Simulation summary

formula	space group	system	theory	remark	result
SiF adsorbed on Si-terminated tetragonal WSi2(112) precovered with 12.9 O per nm²	-	1.24 nm² cell	r2SCAN+rVV10//rev-vdW-DF2	the same calculation in rev-vdW-DF2 missed its lab check on clean surfaces; the surface itself rearranges; the layer rearranges into a higher form than its reference, and a lower one may exist; may include a further rebuilding of the surface	energy of formation from HF(g), SiH₄(g) and H₂(g) -0.44 eV; adsorption energy relative to that on the clean surface (positive = destabilized) 0.95 eV
(110)-oriented GaP surface, otherwise free of adsorbates	-	reaction AsH3(g) + Cl* → AsH2* + HCl(g) (exchange with a surface group; the molecule's H atom bonds to the surface group's Cl atom, and the rest of the molecule stays on the surface) at a surface Ga atom, next to one H-capped P atom, supercell area 1.25 nm²	r2SCAN+rVV10	so low a frequency is only rough	transition-state ν_imag (lower bound) 27 cm-1
titanium disilicide (TiSi₂)	No. 70	isolated 0.87 nm thick (111) slab, a the shortest and c the longest lattice parameter, 14-atomic-layer film, Si-terminated top and bottom by a cut 0.28 Å above the next Si layer, O coverage of 4.4 atoms/nm² as an ordered layer on the top face, temperature 300 K, transport direction [101̄]	PBEsol on rescaled r2SCAN geometries	not checked against measurements; partly reconstructed from the ideal cut	Sharvin conductance per width GSh/W at a Fermi-level offset of -0.2 eV 4.08 G₀/nm; Sharvin conductance per width GSh/W at a Fermi-level offset of -0.1 eV 3.92 G₀/nm; Sharvin conductance per width GSh/W at a Fermi-level offset of +0.1 eV 3.16 G₀/nm; Sharvin conductance per width GSh/W at a Fermi-level offset of +0.2 eV 3.06 G₀/nm
copper (Cu)	No. 225	cleavage fracture on a (100) plane decorated with Si_Cu substitutional defects, Γ_Si = 3.92 nm⁻² (1 per 4 primitive 2D cells), cell charge q = 0, cleaved between atomic planes spaced by 1.79 Å	r2SCAN+rVV10 on r2SCAN geometries	the same calculation in r2SCAN missed its lab check	change in relaxed work of separation per Si atom (bulk-to-surface segregation energy, negative if embrittling) -0.33 eV; relative change in relaxed work of separation with respect to the pure crystal -5.1 %
(101) surface of α-cristobalite SiO₂ with 4.9 NH₂ groups per nm²	-	band of the N-H stretch of weakly hydrogen-bonded NH2 bonded to Hf and Si (the higher in wavenumber of 2 such; one mode per cell) at the reacting site after the step N-H* + Hf(NEtMe)4 → N-Hf(NEtMe)3* + HNEtMe, simulation cell of 1.6 nm²	r2SCAN+rVV10	not checked against measurements; one of several forms of this termination; the product may have lower forms	IIR per cell (E ⊥ surface) 22 km/mol
reaction Cu(P(CH3)3)(acac)* → Cu(CH3C(O)CHC(CH2)O)(P(CH3)3)* + H* on Al-terminated θ-CuAl2(001) precovered with 16.4 H per nm²	-	1.83 nm² cell, acac: acetylacetonate	harmonic transition-state theory on r2SCAN+rVV10//rev-vdW-DF2	the same calculation in rev-vdW-DF2 missed its lab check on clean surfaces' barriers; the surface itself rearranges; the layer rearranges into a higher form than its reference, and a lower one may exist; may include a further rebuilding of the surface; a lower path, on which other bonds change too, may exist; may be too fast, as any rise to the separated fragments isn't counted	log10 of the reactive sticking probability at 300 °C, assuming no blocking by the layer -0.9
OH-terminated bixbyite In₂O₃(111) with a bridging OH density of 3.4 nm⁻²	-	Cl atom (bonded to In of the surface; accepting an H bond from O) of reacted HCl (split into Cl (on In) and H (on O)), coverage 0.56 × 10¹⁴ cm⁻²	PBEsol ΔSCF on r2SCAN+rVV10 geometries	its lab check passed, but had no case like this; other products may be lower	Cl 2p3/2 binding energy (referenced to the vacuum level of the adsorbate-free surface, calibrated to one measured line) 202.87 eV
LaCl₃(101̄0)	-	reaction La(CF3COO)* + 2 Cl* → La vacancy + LaCl2(CF3COO)(g) at a top La atom (originally bonded to 8 Cl), cell area 1.96 nm²	rev-vdW-DF2//r2SCAN+rVV10	not checked against measurements	energy to desorb the etch product 4.60 eV
hydroxylated α-Al₂O₃(11̄02) with 4.1 terminal and 4.1 bridging OH per nm²	-	etch step *Al + *OH + HCl(g) → *Al-Cl + H2O(g) (HCl turning OH into H2O), in-plane cell area of 1.22 nm²	HSE06-D3(BJ)//r2SCAN+rVV10	not checked against measurements; a better way to the gas may need less	desorption energy of the gas-phase product 1.58 eV
surface reaction HCOOH* → CHOH* + O* on the (111) face of iridium at an initial methylcyclopentadienyl (MeCp) coverage of 1.9 nm⁻²	-	A = 1.61 nm²	harmonic transition-state theory on r2SCAN+rVV10//rev-vdW-DF2	the same calculation in rev-vdW-DF2 missed its lab check on clean surfaces' barriers; any barrier to entering the layer is left out	log10 of the reactive sticking probability at 300 °C, assuming no blocking by the layer -4.0
8-formula-unit CaTiO₃ perovskite supercell with 1 Na substituted for Ca and 1 Nb for Ti	-	one SQS supercell relaxed to zero stress, P1 symmetry	r2SCAN+rVV10	not checked against measurements	average distance from Ca to its bonded neighbors 2.461 Å; shortest Ca bond length 2.316 Å; ECN of Ca 7.7; maximum atomic displacement of Ca relative to its ideal position 0.32 Å; average distance from Na to its bonded neighbors 2.512 Å; shortest Na bond length 2.311 Å
β-Si₃N₄(0001) terminated with 6.0 NH₂/nm² and 6.0 NH/nm²	-	etch step (*N)2(*NH)Si(NH2) + HCl(g) → (*N)2(*NH)SiCl + NH3(g) (HCl replacing NH2), cell area 1.50 nm²	ωB97M-V//r2SCAN+rVV10 with a CCSD(T) cluster correction	not checked against measurements	reaction energy ΔE = E(separated products) − E(separated reactants) -0.42 eV; energy change from the separated reactants to the products as adsorbed, desorption not included -0.69 eV; desorption energy (E_des) of the gas-phase product 0.27 eV
ferroelectric orthorhombic hafnium oxide	-	Si_Hf center, total magnetic moment 1 μB for q = -1 and 0 μB for q = -2	HSE	-	(-2/-1) level relative to the valence band maximum 5.06 eV; (-2/-1) level's depth below the conduction band minimum 1.03 eV
SiO₂/Si(110) stack	-	added O atom (bonded to 2 Si at 1.62 Å with an angle of 136°; 0.3 Å into the Si from the interface) at interstitial O (charge 0; 0.3 Å into the Si from the interface) in a stack	PBEsol ΔSCF on HSE06 geometries	atoms' shifts narrowly missed their lab check; one small model of the interface; includes this model's interface dipole	O 1s BE shift (reference: mean peak position inside the amorphous SiO₂, defect absent) -1.20 eV; initial-state contribution to the O 1s core-level shift relative to the mean line position inside defect-free amorphous SiO₂ 0.02 eV; O 1s CLS, screening part (ref. mean line inside defect-free a-SiO₂) -1.22 eV
Ru	Fm-3m	under a constant hydrostatic pressure of 8 GPa, in tension along [111], other stresses relaxed, stress and strain counted from the hydrostatic state	r²SCAN	past the first instability in r2SCAN	ε_trans along [11̄0] at ε_axial = +20% -2.8 %; ε_trans along [11̄0] at ε_axial = +22.5% -3.1 %; ε_trans along [11̄0] at ε_axial = +25% -3.4 %
extra tin atom in amorphous hydrogenated silicon carbide (a-SiC:H) with H content of 42%	-	εF = Eg/2, referenced to the VBM	r²SCAN	not checked against measurements; the glass is a bond-switching model; no lower charge was tried	q of the most stable charge state 0.00 e
hydroxylated wurtzite ZnO(0001) (5.6 bridging OH/nm²)	-	N atom (in C4H13N2OSn; bonded to 2 C and Sn, and to Zn of the surface) of the adsorbed product of the step O-Sn(NMe2)3* + H2O → O-Sn(NMe2)2(OH)* + HNMe2 (earlier: Sn(NMe2)4 binds at O-H and loses NMe2 as HNMe2), coverage 0.92 × 10¹⁴ cm⁻²	HSE06 ΔSCF on r2SCAN+rVV10 geometries	not checked against measurements; the slab has an unscreened polarization field; the product may have lower forms	N 1s XPS peak shift in binding energy, referenced to the N site bonded to 2 C and Sn in the gas-phase TDMASn precursor -2.01 eV
reactant complex of the gas-phase abstraction Ir(EtCp)(CO)2 + CH3 → Ir(cyclo[C(CH2CH2)CHCHCHCH])(CO)2 + CH4	-	doublet spin state	PBE0-D3(BJ)//ωB97X-D3(BJ)	not checked against measurements	298 K enthalpy referenced to the isolated reactants -6.4 kJ mol⁻¹
PH₃/Rh(100)	-	-	RPBE//rev-vdW-DF2	the same calculation in rev-vdW-DF2 missed its lab check on binding energies	harmonic Gibbs free energy of adsorption at 10 Pa and 200 °C -0.05 eV; harmonic Gibbs free energy of adsorption at 10 Pa and 300 °C 0.16 eV; harmonic Gibbs free energy of adsorption at 10 Pa and 400 °C 0.38 eV
ZrSiO4	I41/amd	N on O's site next to P on Si's site, charge +1, spin 1/2, about Cs symmetry, nucleus: Zr with 7 O at 2.09 to 2.30 Å and 1 N at 2.26 Å, 2.26 Å from the atom with the most spin	r2SCAN on HSE06 geometries	-	quadrupole interaction constant eQV_zz/h for zirconium-91 -18.9 MHz; net unpaired spin inside the atomic Voronoi polyhedron -0.008 electrons
beta-gallium oxide	-	Nb_Ga center, charge +1, spin 1/2, on the Ga site with 6 O at a mean 2.00 Å, about Cs symmetry, nucleus: Ga with 4 O at 1.82 to 1.85 Å, 3.35 Å from the atom with the most spin, mean of 2 alike	HSE	the isotropic part lacks core polarization	smallest-magnitude principal value of the ⁶⁹Ga hyperfine tensor 63.4 MHz; ⁶⁹Ga A-tensor eigenvalue of intermediate magnitude 63.9 MHz; principal value of A(⁶⁹Ga) with the greatest magnitude 70.8 MHz
NiN* dissociation to Ni* and N* on the Al-terminated Ni₂Al₃(101̄1) surface	-	-	r2SCAN+rVV10//rev-vdW-DF2	this method puts whole depositions too far uphill	surface reaction energy ΔE, each adsorbate in its own cell -1.83 eV
amorphous InGaZnO4 with 6.9 OH per nm²	-	band of the Si-Cl stretch of Cl bonded to Si (mixed with the Si-Si stretch of Si bonded to three Cl and Si; the higher in wavenumber of 2 such; one mode per cell) at the reacting site after the step O-H* + O-Si(SiCl3)Cl2* → (O)2Si(SiCl3)Cl* + HCl (earlier: Si2Cl6 binds at O-H and loses Cl as HCl; SiCl3 = trichlorosilyl), 1.2 nm² cell	r2SCAN+rVV10	one small patch, and a learned potential made the glass; the product may have lower forms	average bond length for the stretching mode 2.042 Å; bond-projected interatomic force constant in Cartesian coordinates 15.6 eV/Å²; relative contribution of the named vibration to the band 38 %
rhodium silicide (RhSi)	No. 62	isolated 0.77 nm thick (010) slab, 5-atomic-layer film with current flowing along [100] at 300 K	r²SCAN	not checked against measurements; magnetic here, unlike the bulk, perhaps spuriously; functionals differ widely on its moments	ballistic conductance per unit width G/W 2.61 G₀/nm; conductance per unit cross-section in the ballistic limit 0.262 ×10¹⁵ S/m²; per-area ballistic conductance ratio (G/A)/(G/A)_bulk 2.24; electrical conductivity normalized to the bulk value for the same constant relaxation time 3.75; majority-spin ballistic conductance fraction G_maj/(G_maj + G_min) 33 %
adsorbed Re cluster of size n = 6 on Ti(0001)	-	most favorable adsorption geometry found, cluster unreacted with the surface	GGA-PBEsol	the same calculation in r2SCAN+rVV10 missed its lab check; a larger cell may hold a lower, longer shape; the program warned about an electronic state; the slab's magnetism may be an artefact	energy per atom relative to the bulk metal 0.90 eV; Eb = (E_slab + n E_atom − E_cluster/slab)/n 7.89 eV; energy to split into supported clusters of 4 and 2 atoms 1.02 eV; energy to split into supported clusters of 3 and 3 atoms 1.14 eV
amorphous In-Ga-O with In:Ga = 2:1	-	In atom (bonded to 5 O; 3.80 Å from the defect) at interstitial H (charge -1; as H on metal; nearest metals In at 1.8 Å, In at 1.8 Å, Ga at 3.0 Å, Ga at 3.1 Å and In at 3.3 Å)	r²SCAN	not checked against measurements; a learned potential made the glass; usually not the lowest form at this charge; without the cell's charged background, about 0.2 eV higher per unit of positive charge; with the core hole its sign may differ	initial-state contribution to the In 1s binding energy shift from the average over In atoms in the defect-free film 0.23 eV; defect-induced initial-state shift in the In 1s binding energy of the same atom -0.09 eV
θ-TaN(0001), with a full layer of NH in the places of the next N	-	surface N atom (bonded to 3 Ta, and to Ta of the adsorbate; 0.2 Å above the adsorbate-free surface's top heavy atom) beside the adsorbed product of the step N-TaCl4* + NH2 → N-TaCl3(NH2)* + Cl (earlier: TaCl5 binds at N-H and loses Cl as HCl), coverage 1.12 per nm²	RPBE ΔSCF on r2SCAN+rVV10 geometries	its lab check passed, but had no case like this; an idealized termination; the slab is probably too thin, so it may be 0.4 eV off; the product may have lower forms	N 1s binding energy (referenced to the Fermi level, calibrated to one measured line) 396.68 eV; ΔBE(N 1s) vs. the substrate peak -1.35 eV
the reaction AlH(Me-amd)* → AlH* + Me-amd* on Al/Cu-terminated η2-CuAl(001) (axes b < c < a)	-	Me-amd: N,N'-dimethylacetamidinate	r2SCAN+rVV10//rev-vdW-DF2	the same calculation in rev-vdW-DF2 missed its lab check	forward barrier Ea,fwd, referenced to the adsorbed reactant 0.93 eV
dissociation of adsorbed CH₃CH₂I into adsorbed CH₂CH₂I and H on N(CH₃)₂-precovered Mo(110) (4.5 N(CH₃)₂ per nm²)	-	A = 1.12 nm²	harmonic transition-state theory on r2SCAN+rVV10//rev-vdW-DF2	the same calculation in rev-vdW-DF2 missed its lab check on clean surfaces' barriers; the layer rearranges into a higher form than its reference, and a lower one may exist; a lower path, on which other bonds change too, may exist; may be too fast, as any rise to the separated fragments isn't counted; a reactant or product has no intact minimum	log10 of the reactive sticking probability at 300 °C, assuming no blocking by the layer -6.2
the gas-phase abstraction RuCl2(CO)3 + CH3 → RuCl(CO)3 + CH3Cl	-	-	CCSD(T)//ωB97X-D3(BJ)	the same calculation in ωB97M-V missed its lab check on transition metals' reaction enthalpies	ΔrH(298 K) -52.3 kJ mol⁻¹
Hf on Mo's site beside an adatom of H in free-standing monolayer 2H-MoTe2	-	-	HSE	the same atoms are lower as another defect; such sites, shapes and spins missed their lab check	shortest Hf–H interatomic distance at charge +1 1.98 Å; Bader charge of the Hf atom in charge state +1 1.67 e; shortest H–Te interatomic distance at charge +1 1.88 Å; Bader charge of the H atom in charge state +1 -0.26 e; total spin magnetization for charge state 0 1 μB; shortest Hf–H interatomic distance at charge 0 1.98 Å
elementary step NbF₅* → NbF₄* + F* on the Si termination of NbSi₂(101̄2) at 9.8 nm⁻² H precoverage	-	A = 1.53 nm²	harmonic transition-state theory on rev-vdW-DF2	this method missed its lab check on clean surfaces' barriers; it may split as it lands; the layer rearranges into a higher form than its reference, and a lower one may exist; may be too fast, as any rise to the separated fragments isn't counted	log10 of the forward rate coefficient in s⁻¹ at 200 °C 7.0; log10 of the forward rate coefficient in s⁻¹ at 300 °C 7.8; log10 of the forward rate coefficient in s⁻¹ at 400 °C 8.3